Task: estimate the the study of doping limits (r²SCAN+rVV10, against HSE06's band edges) result for Ag2ZnSiTe4 (No. 82).
Answer: n-type doping limit below the conduction band minimum 0.99 eV and p-type doping limit above the VBM 0.02 eV

Q: What does the study of doping limits (r²SCAN, against HSE06's band edges) give for InNbO3 (No. 1)?
A: The n-type doping limit below the conduction band minimum is 0.20 eV.

Task: estimate the the study of doping limits (r²SCAN, against HSE06's band edges) result for Al2SnSe (No. 122).
Answer: n-type doping limit below the conduction band minimum 0.11 eV, p-type doping limit above the VBM 0.25 eV and max(n-type doping limit below CBM, p-type doping limit above VBM) 0.25 eV

Q: What does the study of doping limits (r²SCAN, against HSE06's band edges) give for Ga2GeS (No. 122)?
A: The n-type doping limit below the conduction band minimum is 0.28 eV, the p-type doping limit above the VBM is 0.21 eV and the max(n-type doping limit below CBM, p-type doping limit above VBM) is 0.28 eV.

Q: What does the study of doping limits (r²SCAN+rVV10, against HSE06's band edges) give for NaGe2N3 (Cmc21)?
A: The n-type doping limit below the conduction band minimum is -0.28 eV, the p-type doping limit above the VBM is 0.93 eV and the min(n-type doping limit below CBM, p-type doping limit above VBM) is -0.28 eV.

Task: estimate the the study of doping limits (r²SCAN, against HSE06's band edges) result for Ba3GaN3 (P63/m).
Answer: n-type doping limit below the conduction band minimum -0.851 eV and p-type doping limit above the VBM 1.03 eV

Task: estimate the the study of doping limits (r²SCAN+rVV10, against HSE06's band edges) result for Bi4P2Te3 (No. 164).
Answer: n-type doping limit below the conduction band minimum 0.01 eV and p-type doping limit above the VBM 0.30 eV

Task: estimate the the study of doping limits (r²SCAN, against HSE06's band edges) result for wurtzite-derived Zn2SbN3 (Cmc21).
Answer: n-type doping limit below the conduction band minimum -0.85 eV and p-type doping limit above the VBM 1.04 eV

Task: estimate the the study of doping limits (r²SCAN, against HSE06's band edges) result for KNaCdO2 (No. 12).
Answer: n-type doping limit below the conduction band minimum 0.039 eV

Task: estimate the the study of doping limits (r²SCAN, against HSE06's band edges) result for ordered HgSe0.25S0.75 (No. 31).
Answer: n-type doping limit below the conduction band minimum -1.085 eV and p-type doping limit above the VBM 0.12 eV

Task: estimate the the study of doping limits (r²SCAN, against HSE06's band edges) result for Ca2Ta2O7 (No. 4).
Answer: n-type doping limit below the conduction band minimum 0.23 eV and p-type doping limit above the VBM 1.56 eV

Q: What does the study of doping limits (r²SCAN+rVV10, against HSE06's band edges) give for alpha-BaZn2As2 (Pnma)?
A: The n-type doping limit below the conduction band minimum is -0.04 eV and the p-type doping limit above the VBM is -0.96 eV.

Task: estimate the the study of doping limits (r²SCAN, against HSE06's band edges) result for ZrSi2O6 (No. 15).
Answer: n-type doping limit below the conduction band minimum 0.12 eV, p-type doping limit above the VBM 1.22 eV and min(n-type doping limit below CBM, p-type doping limit above VBM) 0.12 eV

Q: What does the study of doping limits (r²SCAN+rVV10, against HSE06's band edges) give for Cu2InGaTe4 (No. 82)?
A: The n-type doping limit below the conduction band minimum is 0.59 eV and the p-type doping limit above the VBM is -0.34 eV.

Task: estimate the the study of doping limits (r²SCAN+rVV10, against HSE06's band edges) result for LiCuIn2Se4 (No. 82).
Answer: n-type doping limit below the conduction band minimum 0.18 eV, p-type doping limit above the VBM 0.21 eV and min(n-type doping limit below CBM, p-type doping limit above VBM) 0.18 eV

Q: What does the study of doping limits (r²SCAN, against HSE06's band edges) give for Ba2PrSbO6 (No. 148)?
A: The n-type doping limit below the conduction band minimum is 1.67 eV and the p-type doping limit above the VBM is 1.05 eV.

Q: What does the study of doping limits (r²SCAN+rVV10, against HSE06's band edges) give for TlBiTe2 (No. 166)?
A: The n-type doping limit below the conduction band minimum is -0.11 eV and the p-type doping limit above the VBM is -0.23 eV.

Q: What does the study of doping limits (r²SCAN+rVV10, against HSE06's band edges) give for Cu2BeGeTe4 (No. 82)?
A: The n-type doping limit below the conduction band minimum is 0.23 eV and the p-type doping limit above the VBM is -0.18 eV.

Task: estimate the the study of doping limits (r²SCAN, against HSE06's band edges) result for SrZrF6 (No. 67).
Answer: n-type doping limit below the conduction band minimum 0.86 eV

Q: What does the study of doping limits (r²SCAN, against HSE06's band edges) give for ScIn3Se6 (No. 146)?
A: The n-type doping limit below the conduction band minimum is -0.46 eV and the p-type doping limit above the VBM is 0.49 eV.

Q: What does the study of doping limits (r²SCAN, against HSE06's band edges) give for β-Ge3N4 (P63/m)?
A: The n-type doping limit below the conduction band minimum is -0.47 eV and the p-type doping limit above the VBM is 0.34 eV.

Q: What does the study of doping limits (r²SCAN+rVV10, against HSE06's band edges) give for YBiMgSe4 (No. 10)?
A: The n-type doping limit below the conduction band minimum is 0.93 eV, the p-type doping limit above the VBM is 0.35 eV and the max(n-type doping limit below CBM, p-type doping limit above VBM) is 0.93 eV.

Task: estimate the the study of doping limits (r²SCAN, against HSE06's band edges) result for Cu2CdSnTeSe3 (No. 8).
Answer: n-type doping limit below the conduction band minimum 0.02 eV and p-type doping limit above the VBM 0.07 eV

Task: estimate the the study of doping limits (r²SCAN, against HSE06's band edges) result for Na2AsS3 (C2/m).
Answer: n-type doping limit below the conduction band minimum 0.67 eV and p-type doping limit above the VBM 1.41 eV